PdMo in Pmma / HSE06 / E_form: 0.0 eV atom⁻¹
Cd3SnTe4 in I-42m / PBEsol / E_form: -0.2 eV atom⁻¹
CaS2O6 in R3 / SevenNet-0+D3(BJ) (machine-learned potential) / E_form: -1.8 eV atom⁻¹
InNiIrSc in F-43m / MACE-MPA-0 (machine-learned potential) / E_form: -0.5 eV atom⁻¹